- TiSi2(010) (Fddd) deposited on SiC(110) (F-43m): r2SCAN+rVV10 minimum interfacial distance 1.93 Å, dipole-induced potential shift at the interface -0.509 eV
- gallium antimonate (space group I41md): DFT-r2SCAN density 6.58 g/cc, decomposition energy ΔEd (compound minus competing phases) -102 meV/atom, cohesive energy 4.59 eV per atom; vs experiment: GaSbO4 (tetragonal, P42/mnm): density = 6.57 g/cm³